Computed values

| crystal | symmetry | method | formation energy [eV per atom] |
|---|---|---|---|
| LiMgAuSn | F-43m, cubic | PBE | -0.38 |
| BeBCN3 | P21/m, monoclinic | r²SCAN | -0.87 |
| CaVO3 | P-1 | r2SCAN+U | -2.94 |
| Zn2Ni3AlO8 | P-1, triclinic | r2SCAN+U | -1.66 |